With r²SCAN+rVV10, we obtain for monoclinic SrB2Br8 (space group No. 15) a mean Sr Bader volume of 19.2 Å^3, a mean B Bader volume of 4.5 Å^3 and a mean Br Bader volume of 36.9 Å^3.

With r²SCAN, we obtain for monoclinic Y2HfZrP4 (space group No. 10) a CIE L* of 64, a CIELAB a* of -1, a CIELAB yellow-blue coordinate b* of -7 and a CIELAB chroma C* of 8.

Calculations on orthorhombic LiCoN (space group No. 62) with r²SCAN yield a mean Bader charge on lithium atoms of 0.87 e, a mean Bader charge on cobalt atoms of 0.61 e and a mean Bader charge on nitrogen atoms of -1.48 e.

Calculations on orthorhombic RbCa2IO6 (space group No. 58) with r²SCAN yield a mean atomic volume of 15.0 Å3/atom.

Calculations on orthorhombic LaCo2SnN (space group No. 63) with r²SCAN yield a net spin moment of 0.00 μB per atom.

Calculations on tetragonal La5Sc4In4 (space group No. 87) with r²SCAN yield a lanthanum 5d density of states at the Fermi energy per eV per lanthanum atom of 0.78, a lanthanum 4f density of states at the Fermi energy per eV per lanthanum atom of 0.071, a scandium 3d density of states at the Fermi energy per eV per scandium atom of 0.60, an indium 5s density of states at the Fermi energy per eV per indium atom of 0.016 and an indium 5p density of states at the Fermi energy per eV per indium atom of 0.31.

Calculations on orthorhombic Co3Ir (space group No. 47) with r²SCAN yield an interband contribution to ε2 at 3 eV of 19 and an interband contribution to ε2 at 5 eV of 6.0.

With r²SCAN, we obtain for monoclinic La3NiZn (space group No. 12) a Zn 3d electron count per atom (filled states) of 9.9 and a band center ε_3d − EF of occupied Zn states of -6.99 eV.

Calculations on monoclinic BaSiSe3 (space group No. 12) with r²SCAN+rVV10 yield a pressure derivative of the band gap of -64.4 meV/GPa, a calculated dE_g/d ln V of 1.98 eV, a calculated derivative of the smallest direct gap with respect to ln V of 3.30 eV and a bulk modulus of elasticity of 30.7 GPa.

Calculations on tetragonal PdPtZn6 (space group No. 123) with r²SCAN yield a Pd-site Vzz of 0.75 ×10²¹ V/m², a ηQ(Pd) of 0.00, a size of the Pd NMR quadrupolar coupling CQ of 12.0 MHz and a highest NQR transition frequency for Pd of 3.61 MHz.

With r²SCAN, we obtain for MgZnAl3 (space group P21/m) a Zn 3d electron count per atom (filled states) of 9.9, a band center ε_3d − EF of occupied Zn states of -7.93 eV, an Al 3p electron count per atom (filled states) of 2.5 and a band center ε_3p − EF of occupied Al states of -3.92 eV.

With r²SCAN, we obtain for trigonal Ba2Zn6In (space group No. 164) an interband contribution to ε2 at 0.5 eV of 96, an interband contribution to ε2 at 0.75 eV of 64, an interband contribution to ε2 at 1 eV of 50, an interband contribution to ε2 at 1.25 eV of 29, an interband contribution to ε2 at 1.5 eV of 23 and an interband contribution to ε2 at 2 eV of 18.

Calculations on K2LiZnF6 (space group Fm-3m) with r²SCAN yield a shortest Zn–F bond length of 1.94 Å, a shortest Li–F bond length of 2.03 Å and a shortest K–F bond length of 2.81 Å.

With r²SCAN+rVV10, we obtain for Ag5UCl12 (space group P-1) an ωp of 0.34 eV, a Fermi velocity vF (rms) of 0.89 ×10⁵ m/s, a bulk resistivity × electron mean free path of 435 ×10⁻¹⁶ Ω m², a lowest free-carrier plasma energy of 0.15 eV, a plasma frequency along the direction where it is highest of 0.53 eV and a ρ × λ (best axis) of 196 ×10⁻¹⁶ Ω m².

With r²SCAN+rVV10, we obtain for orthorhombic Cs2Li2TiSe4 (space group No. 21) a shortest Ti–Se bond length of 2.39 Å, a shortest Li–Se bond length of 2.57 Å and a shortest Cs–Se bond length of 3.67 Å.

Calculations on orthorhombic BaCuAl (space group No. 62) with r²SCAN yield a DOS(EF) of 0.42 per eV per atom.

Calculations on trigonal CsTlMgBr6 (space group No. 149) with r²SCAN+rVV10 yield a ΔHf of -1.28 eV/atom.

Calculations on TaSe4 (space group P4/mcc) with r²SCAN yield a shear modulus G of 38.8 GPa, a Young's modulus (Y) of 94.4 GPa, a Poisson's ratio ν of 0.21, a crystallographic density Dx of 7.20 g/cm3, a bulk modulus of elasticity of 55.2 GPa and a universal anisotropy index A^U of 0.52.

With r²SCAN, we obtain for rhombohedral Li7N2Cl (space group No. 166) a density-of-states mass of conduction electrons of 1.0 m₀, a NC (300 K) of 2.5e+19 cm^-3, an energy difference between the first and second conduction bands of 1.63 eV, an effective mass of holes of 1.6 m₀, a m*_DOS,h of 3.8 m₀ and a hole effective density of states (Nv) at 300 K of 1.9e+20 cm^-3.

With r²SCAN, we obtain for Rh12Ir3Pt (space group P4/mmm) a mean atomic volume of 13.9 Å3/atom.

Calculations on monoclinic Na2LaBiTe4 (space group No. 10) with r²SCAN+rVV10 yield a calculated band gap of 1.59 eV.

With r²SCAN+rVV10, we obtain for tetragonal Cs2IrBrCl5 (space group No. 107) a separation of the two highest valence bands in the VBM spin channel of 0.04 eV.

With r²SCAN, we obtain for orthorhombic La2PtAu (space group No. 26) a La 5d electron count per atom (filled states) of 2.2, a band center ε_5d − EF of occupied La states of -2.41 eV, a La 4f electron count per atom (filled states) of 0.2, a band center ε_4f − EF of occupied La states of -2.43 eV, a Pt 5d electron count per atom (filled states) of 9.0 and a band center ε_5d − EF of occupied Pt states of -3.22 eV.

With r²SCAN+rVV10, we obtain for Rb2PaI6 (space group Fm-3m) a CBM effective mass of 7.70 m₀.

With r²SCAN, we obtain for LuPt2B (space group P6222) a ΔHf of -1.08 eV/atom.

Calculations on monoclinic Cr2Ni6Pd (space group No. 12) with r²SCAN yield a logarithmic volume derivative of the magnetic moment of 2.19 and a bulk modulus of elasticity of 188 GPa.

Calculations on scacchite (MnCl2) (space group R-3m) with r²SCAN+U+rVV10 yield a size of the Cl NMR quadrupolar coupling CQ of 4.60 MHz and a highest NQR transition frequency for Cl of 2.30 MHz.

Calculations on La12Ni5Bi (space group Immm) with r²SCAN yield a resistivity–mean free path product along the worst axis of 35.6 ×10⁻¹⁶ Ω m².

Calculations on rhombohedral K3Ce3MnS8 (space group No. 166) with r²SCAN+rVV10 yield a ΔHf of -1.82 eV/atom.

With r²SCAN+rVV10, we obtain for Ga4SiSe7 (space group Pc) a calculated minimum direct energy gap of 1.88 eV.

With r²SCAN, we obtain for monoclinic Ca3Au4P2 (space group No. 12) a reflectance at 450 nm of 46 %, a reflectance at 550 nm of 49 %, a reflectance at 633 nm of 47 % and a reflectance at 650 nm of 46 %.

Calculations on rhombohedral Na2ZnTi3O8 (space group No. 160) with r²SCAN yield a mean Bader charge on sodium atoms of 0.89 e, a mean Bader charge on zinc atoms of 1.31 e, a mean Bader charge on titanium atoms of 2.32 e and a mean Bader charge on oxygen atoms of -1.26 e.